r2SCAN+rVV10 run on NiCl2(10-14) with a single extra NiCl2 formula unit, reaction Ni* + 2 Cl* + NMe3(g) → NiCl2(NMe3)(g) at the added Ni atom (originally bonded to 4 Cl), 1.44 nm² surface cell (remark: not checked against measurements) finished: ΔE_rxn per atom removed (overall reaction) = -0.01 eV
rev-vdW-DF2//r2SCAN+rVV10 run on α-AlF3(01-12), 5c site, ligand transfer F* + HCl → Cl* + HF, which hands Cl to a top Al atom (originally bonded to 5 F), 1.92 nm² surface cell (remark: not checked against measurements) finished: adsorption energy before reaction (negative if bound) = -0.94 eV
r2SCAN+rVV10 run on HfCp(NMe2)3 adsorbed on hydroxylated β-Ga2O3(010), with 5.8 terminal OH and 5.8 bridging OH per nm², not dissociated, surface concentration 0.73E14 cm-2 (remark: not checked against measurements; at best metastable, as a reacted form is lower in r2SCAN+rVV10) finished: adsorbate binding energy Eb (more negative = stronger binding) = -1.27 eV
DFT-PBEsol run on hydroxylated monoclinic HfO2(-111), with 2.3 terminal OH and 2.3 bridging OH per nm², band of the O-H stretch of hydrogen-bonded OH bonded to two Hf (one mode per cell) at the reacting site after the step OH* + MeSO3H → O3SMe* + H2O, 1.3 nm² cell (remark: the product may have lower forms) finished: average bond length for the stretching mode = 0.982 Å
LAK + Landauer transport run on interstitial F at the Σ5 (310)[001] symmetric tilt grain boundary in θ-CuAl2, 2.2 solute atoms per nm² (remark: the same calculation in r2SCAN missed its lab check on pure metals' clean boundaries; may include another fault beside the boundary; may not be converged) finished: segregation-induced change in GB specific resistance = 0.241 fΩ m², ASR (area-specific resistance) = 0.765 fΩ m², mean electron reflection probability = 41.0 %, Landauer G/A = 0.5359 ×10¹⁵ S/m²
ωB97M-V/C-PCM//B3LYP-D4 run on hydrolytic cleavage of the B–N bond of the BN cluster B(OH)2-NHBH2 in aqueous solution, +3 explicit H2O, pure H2O, associative (remark: this method missed its lab check) finished: Gibbs free energy of association of the separated reactants into the reactant complex at 25 °C = 13.3 kJ/mol, Gibbs free energy change from the isolated reactants to the second transition state (involving 3 H transfers) at 25 °C = 115.7 kJ/mol, relative free energy at 25 °C of the adduct formed as the second intermediate, with the sum of the isolated reactants set to zero = 71.4 kJ/mol
HSE06 on r2SCAN+rVV10 geometries run on polar o-HfO2 co-doped on the cation sublattice with Ba (6.25%) and W (6.25%), σ = 0, Hf28Ba2W2O64 SQS (one configuration), homogeneous P reversal through P4_2/nmc (remark: not checked against measurements) finished: ΔEsw (switching barrier) = 15.5 meV per formula unit
r2SCAN+rVV10 run on beryllium- and oxygen-doped cubic rocksalt Al0.75Sc0.25N (2.08% of cation sites and 2.08% of anion sites, respectively), zero stress, one Al35Sc12BeN47O special quasirandom structure (SQS) (remark: this method missed its lab check) finished: energy above the wurtzite phase = 165.2 meV per formula unit
DFT-HSE06 run on ZrSiO4 [I41/amd], Sr on Zr's site finished: nearest-neighbour Sr–O distance, charge state 0 = 2.25 Å, Sr off-site displacement, q = 0 = 0.20 Å, nearest-neighbour Sr–O distance, charge state -2 = 2.32 Å, Sr off-site displacement, q = -2 = 0.00 Å
r2SCAN+rVV10 run on vacancy-compensated Ba-doped Pca2₁ HfO2, Ba on 6.25% of cation sites and vacancies on 3.12% of O sites, Hf30Ba2O62 SQS (one configuration), (111) film, in-plane strain 0% biaxial, single domain, long axis labelled 1, polarization axis labelled 3 with its sense taken from the fluorite parent (remark: not checked against measurements) finished: elastic stiffness coefficient c44 (Voigt notation) = 93 GPa, elastic stiffness coefficient c55 (Voigt notation) = 84 GPa, elastic stiffness coefficient c66 (Voigt notation) = 112 GPa
r2SCAN-D4//ωB97X-D3(BJ) run on the gas-phase protolysis Ru(acac)2(CO)2 + N2H4 → Ru(NH2NH)(acac)(CO)2 + Hacac, Hacac: acetylacetone (enol), acac: acetylacetonate (remark: the same calculation in ωB97M-V missed its lab check on activation energies) finished: enthalpy of the singlet transition state relative to the separated reactants at 298 K = 75.8 kJ/mol
PBEsol on rescaled r2SCAN geometries run on cubic VC [Fm-3m], O bound to the V vacancy, 5 V neighboring O, off-lattice displacement of host C, counting the cost of forming the vacancy, O and V chemical potentials from gas-phase O2 and elemental V (remark: not checked against measurements; run without spin, though r2SCAN would give the crystal moments) finished: solution energy without ZPE correction = 0.87 eV, E_sol incl. r2SCAN ZPE = 0.89 eV